Computed values

[r2SCAN] BaCoAs2 (space group Fmm2): resistivity times mean free path along worst axis = 277 ×10⁻¹⁶ Ω m²
[r2SCAN] Co-Ir compound CoIr3 (space group P-6m2): resistivity times mean free path along worst axis = 17.1 ×10⁻¹⁶ Ω m²
[r2SCAN+rVV10] Se2 Te1 Zr2 (space group Immm): resistivity times mean free path along worst axis = 48.8 ×10⁻¹⁶ Ω m²
[r2SCAN] Sc-Ti-Ga compound ScTi3Ga3 (space group P6_3/m): resistivity times mean free path along worst axis = 65.2 ×10⁻¹⁶ Ω m²